First-principles data

Task: estimate the RPBE + transition-state theory with a kT/h prefactor result for an O vacancy near the interface of SiO$_2$ on Si-strained Si$_{0.75}$Ge$_{0.25}$(001) (2.0 Å into the amorphous SiO2 from interface 1, total charge 0, reaction: Si-Si + NH3 → Si-NH2 + H-Si) (remark: one path at one site in one model; an end point may not be fully relaxed; may include a change elsewhere in the stack; more than one step, with one saddle converged; not checked against measurements).
Answer: lg(k$_f$/s⁻¹), ZPE-corrected, at 125 °C 1.6 and lg(k$_f$/s⁻¹), ZPE-corrected, at 400 °C 6.5